Computed values

| compound | symmetry | functional | polycrystalline transverse sound velocity [km s⁻¹] | θD from elastic constants [K] |
|---|---|---|---|---|
| Cd2Hg2SSe2Te | C2 | GGA-PBEsol | 1.481 | 161.9 |
| Mg3Zn3S2Se2Te2 | P1 | MACE-MPA-0 (machine-learned potential) | 2.216 | 249.1 |
| Cu6SnWSe7S | R3m | PET-MAD-S 1.6 (machine-learned potential) | 1.872 | 223.1 |
| YCuMo2O8 | P-1 | r²SCAN | 2.972 | 423.0 |
| K3Ag3BiP | R3m | SevenNet-0 (machine-learned potential) | 1.157 | 122.8 |
| MgZn2C3N6 | C2/m | PET-OMat-S (machine-learned potential) | 2.958 | 444.8 |
| CaNiC2 | Amm2 | GGA-PBEsol | 4.367 | 626.1 |
| Ni3PdAg | C2/c | SevenNet-l3i5 (machine-learned potential) | 2.282 | 322.5 |
| TiTa3Si2 | Fmm2 | GGA-PBEsol | 3.373 | 445.5 |
| wurtzite MgSe | P6_3mc | r²SCAN | 2.319 | 261.2 |
| La3Y3InGa2Ge3 | C2 | MACE-MPA-0 (machine-learned potential) | 2.360 | 262.9 |
| Cr6AlGa2C3 | C2/m | MACE-MPA-0 (machine-learned potential) | 3.796 | 566.1 |
| CdHgSnGeAs4 | I-4 | PET-MAD-S 1.6 (machine-learned potential) | 2.043 | 227.0 |
| EuTi2Ir2 | I4/mmm | GGA-PBEsol | 1.682 | 211.6 |
| Hf3ZrAu4Al4 | Imm2 | MACE-MPA-0 (machine-learned potential) | 2.272 | 286.7 |
| HgZn3TeS3 | Cm | Stillinger-Weber (force field) | 2.305 | 269.1 |
| Ag2In2Zr2TeSe5 | Pm | PET-MAD-S 1.6 (machine-learned potential) | 1.437 | 160.9 |
| BaYAgSSe2 | Cmcm | GGA-PBEsol | 2.321 | 263.2 |
| CGeSi4 | Imm2 | GGA-PBEsol | 4.534 | 586.5 |
| Cu2InBSe4 | I-4 | r²SCAN | 2.382 | 289.3 |
| MgCd3Pt4In4 | P-43m | PET-OMAD-S (machine-learned potential) | 1.348 | 164.1 |
| Rb2AuAgSe2 | C2/m | BEEF-vdW | 1.104 | 108.7 |
| EuSnSeTe | R-3m | r²SCAN | 1.992 | 209.4 |
| MgTiZnGa | Pmmm | GGA-PBEsol | 3.367 | 442.9 |